Simulation summary

HfWC(11-20) surface in No. 156, 7.7 Å thick | DFT-PBE | work function: 3.5 eV
NbPSe(001) surface in No. 71, 6.2 Å thick | DFT-PBE | work function: 5.0 eV
tungsten mononitride (WN) in No. 186, (10-10) slab, 7.5 Å thick | optB88-vdW | work function: 4.7 eV; vs measured: WN (phase not stated): work function = 5 eV (capacitor top electrode material)
rutile WO2 in P42/mnm, (001) surface, 8.0 Å film | DFT (LDA) | work function: 4.0 eV; vs measured: WO2 (P21/c): work function = 4.95 eV
NiFe, (001) slab, ≈8-Å-thick layer, film plane {311} in the underlying cubic frame | DFT-r2SCAN | work function: 4.1 eV
TaNb2C3(10-10) surface in No. 164, 11.0 Å thick | rVV10 | work function: 4.3 eV
WMo2N3(11-20) surface in No. 187, 4.3 Å thick | DFT-PBEsol | work function: 4.3 eV
Sb2Se2Te, Si_{Sb} center (next to 6 Se) in a sheet, -1.6% in-plane biaxial strain, 25% Si doping | DFT (LDA) (remark: doubtful) | work function: 5.2 eV
CoAg(11-20) surface in No. 187, 8.1 Å thick | DFT-PBE | work function: 4.2 eV
Zr2IrAuSn2(11-20) surface in No. 160, 9.0 Å thick | DFT (LDA) | work function: 4.2 eV
Ni3Sn(100) surface in No. 59, 4.3 Å thick | DFT-PBE | work function: 4.6 eV
C11b Cr2Al(110) surface, 4.1 Å thick | DFT-PBEsol (remark: doubtful) | work function: 4.9 eV